First-principles data

GGA-PBEsol run on Cu (space group Fm-3m), substitutional Ar on the Cu site at the 1/2⟨110⟩ edge dislocation, slip vector 1/2⟨110⟩ on (111), line sense along ⟨112⟩, one defect per 8.7 Å of dislocation length finished: distance from Ar to its nearest atom (in the bulk) = 2.64 Å, Löwdin charge of Ar (in the bulk) = 0.20 e